Calculated properties

[LAK] B2PSb (R3m, rhombohedral), +3% biaxial strain in the (0001) plane: strain energy Es = 25.10 meV atom⁻¹, mean in-plane stress σ∥ (positive = tensile) = 8.337 GPa
[rigid-ion Morse (force field)] ZnMgO2 (P-6m2, hexagonal), -2% biaxial strain in the (0001) plane: strain energy Es = 8.611 meV atom⁻¹, mean in-plane stress σ∥ (positive = tensile) = -6.620 GPa
[PET-OMAD-S (machine-learned potential)] cubic ZnS, -0.8% uniaxial strain along [111]: strain energy Es = 0.445 meV atom⁻¹, longitudinal stress in uniaxial tension (+) or compression (−) = -0.930 GPa
[PET-MAD-S 1.6 (machine-learned potential)] GaN, -0.75% biaxial strain in the (0001) plane: strain energy Es = 1.736 meV atom⁻¹, mean in-plane stress σ∥ (positive = tensile) = -3.295 GPa
[DFT-LDA] graphite (C) (P6_3/mmc, hexagonal), -4.5% uniaxial strain along [11-20], other dimensions held: strain energy Es = 63.93 meV atom⁻¹, longitudinal stress in uniaxial tension (+) or compression (−) = -55.08 GPa
[DFT-LDA] rock-salt SrS (Fm-3m, cubic), +1.5% biaxial strain in the (111) plane: strain energy Es = 3.530 meV atom⁻¹, mean in-plane stress σ∥ (positive = tensile) = 1.440 GPa
[PET-OMAD-S (machine-learned potential)] zinc-blende AlP (F-43m), +2% uniaxial strain along [111]: strain energy Es = 3.494 meV atom⁻¹, longitudinal stress in uniaxial tension (+) or compression (−) = 2.737 GPa
[BLYP] SiGe (P-6m2, hexagonal), -1.2% biaxial strain in the (10-10) plane: strain energy Es = 3.300 meV atom⁻¹, mean in-plane stress σ∥ (positive = tensile) = -1.982 GPa